Calculated properties

Task: estimate the r2SCAN meta-GGA result for Sr2Ni2Ir (C2/c).
Answer: states at Fermi level with spin-orbit coupling 0.53 per eV per atom

Q: What does r2SCAN meta-GGA give for Sr2Ir3O8 (C2/m)?
A: The mean Bader basin volume (Sr) is 17.8 Å³, the mean Bader basin volume (Ir) is 13.4 Å³ and the mean Bader basin volume (O) is 13.3 Å³.

Task: estimate the r2SCAN meta-GGA result for IrPTe (Pca2_1).
Answer: nearest neighbours (Ir–P) 2.39 Å and nearest neighbours (P–Te) 2.52 Å

Task: estimate the HSE06 hybrid DFT result for C2H6P2S6 (P2_1/c).
Answer: calculated band gap 2.99 eV